Calculated properties

orthorhombic Ag2CdSe4Si in Ama2, no. 40 by DFT-PBEsol -> formation energy from the elements -0.32 eV per atom